DFT results

At the DFT (PBEsol) level, NiAgCu<sub>2</sub> [P4mm, No. 99] shows an elastic Debye temperature of 314.3 K.
At the PBEsol+D3(BJ) level, InGa<sub>2</sub>Al<sub>3</sub>As<sub>6</sub> [P3m1, No. 156] (ε<sub>biax</sub> = +4.5% in the (0001) plane) (remark: doubtful: the gap is so narrow that the bands may be crossed or inverted) shows a calculated band gap of 0.10 eV.
At the HSE06 hybrid DFT level, ordered HgSe<sub>0.5</sub>Te<sub>0.5</sub> [R3m, No. 160] (+4.5% biaxial (11-20) strain at constant perpendicular cell length) shows a calculated band gap of 0.00 eV.
At the DFT (PBEsol) level, Ba2Cd3AuGe4 [C222] shows a formation energy of -0.45 eV/atom.